A (110) film of HgTl (about 11 Å thick, with Mg for the outermost Hg) was studied in HSE03, where its WF equals 3.7 eV.

Within DFT-PBEsol, neutral antisite Ti on the Te sublattice in cubic TeTi<sub>3</sub> in Pm-3n (simulation box of 32 atoms) is found to have an electronic density of states near the Fermi level (within about 0.4 eV) of 1.402 states/eV per atom.

tetragonal AuPdTi in I4mm was studied in r²SCAN+SOC, where its electronic density of states near the Fermi level (within about 0.2 eV) equals 0.464 states/eV per atom and its average v<sub>F</sub> equals 3.991 10⁵ m/s.

Within DFT-HSE06, the (010) surface of LaPdAuSn2 in P21/m (4.6 Å film) is found to have a WF of 4.2 eV.

tetragonal Ni<sub>3</sub>WZn<sub>2</sub> in P4/mmm was studied in MACE-MPA-0 (machine-learned potential), where its frequency of the lowest Γ-point optical mode (negative values denote imaginary frequencies) equals 79.86 cm-1.

Within DFT-PBEsol, Ti3Rh4Pd in P4/mmm is found to have an average volume per atom of 14 A^3/atom.

a monoclinic CGa<sub>2</sub>Mn<sub>2</sub>Sc<sub>2</sub>(010) slab in C2/m (8.2 Å thin film) was studied in DFT-r2SCAN (remark: doubtful: the cells may be in different spin or electronic states, so their differences needn't come from the stated change), where its net magnetization equals 0.3 Bohr magnetons per atom.

La4SeS3O4 in Cm was studied in DFT-r2SCAN (remark: doubtful: it includes the strain energy of another functional's geometry), where its alloy formation enthalpy from the Cmce parent compounds LaSO and LaSeO equals 3.551 meV atom⁻¹.

a rhombohedral Ga<sub>2</sub>RuSc<sub>4</sub>Zn(10-10) slab in R-3m (4.0 Å thin film) was studied in DFT-PBEsol, where its WF equals 3.4 eV.

triclinic Lu<sub>4</sub>O<sub>12</sub>Zr<sub>3</sub> in P-1 was studied in RS-DDH, where its calculated maximum gap around the Fermi energy equals 6.465 eV and its calculated ε(lowest unoccupied) − ε(highest occupied) equals 6.465 eV.

Within DFT-r2SCAN, an orthorhombic Cl<sub>2</sub>H<sub>2</sub>MnO(100) slab in Pnma (8.9 Å thin film) is found to have a γ<sub>surf</sub> of 0.2 J/m^2.

Pb at the In position in tetragonal InLa<sub>2</sub>Pt<sub>2</sub> in P4/mbm (1 of 6 replaced) was studied in DFT-PBEsol, where its electronic density of states near the Fermi level (within about 0.4 eV) equals 0.609 states/eV per atom.